Calculated properties

LAK on r2SCAN geometries predicts that Si-doped GaN (P63mc, 6.25% of N sites substituted, 2.7×10²¹ cm⁻³) (periodic array of neutral dopants, at the undoped r2SCAN lattice, no spin-orbit coupling) (remark: not checked against measurements; the valence band edge is ill-defined) has a calculated mean energy of the majority-spin Si p level in the gap (above the valence band edge) of 1.25 eV, a calculated bottom of the majority-spin Si p level in the gap (above the valence band edge) of 0.94 eV, a calculated top of the majority-spin Si p level in the gap (above the valence band edge) of 1.74 eV, an occupancy of the majority-spin Si p level in the band gap of 80 % and a share on Si of the majority-spin Si p level in the gap of 26 %.